Computed values

Ba2NiPdO6 [R3] / hybrid DFT (HSE06) / theoretical band gap: 2.39 eV
Cs2FeBrF6 [I4/mmm], spins alternating (101) planes / hybrid DFT (HSE06) / theoretical band gap: 3.88 eV
Cr7Ge [Pm-3], -2% equibiaxial strain in (111) / hybrid DFT (HSE06) / theoretical band gap: 0.00 eV
MnWCaP2 [I-4m2], +2% axial strain in the [100] direction / DFT-LDA / theoretical band gap: 0.00 eV